stepped Si(001)-(2×1) with nonrebonded SB steps, H-terminated except at the reaction site, reaction Br* + H* → HBr(g) (recombinative desorption) at two neighbouring atoms of a step's edge (Si-Br and Ge-H), 4.73 nm² cell by rev-vdW-DF2//r²SCAN+rVV10 (remark: not checked against measurements; a state with two lone dangling bonds may have a lower, spin-polarized form; its electronic state is in doubt) -> E_rxn to fully separated products 2.79 eV
the reaction cyclo[CH(O)CH2CH2CHCHCH]* → cyclo[CH(O)CH2CHCHCHCH]* + H* on Ru(10-15) by optB88-vdW//rev-vdW-DF2 (remark: not checked against measurements) -> energy change of the surface reaction, each species adsorbed on its own -0.41 eV